Simulation summary

HfZr3Pb2As2 in P-3m1, P-3m1 order with 17% unlike pairs | HSEsol+SOC | calculated E_gap 0.0 eV
monoclinic TiNi5 in C2/m, #12 | vdW-DF-cx (remark: doubtful: it includes the strain energy of another functional's geometry) | ΔE_f -0.3 eV atom⁻¹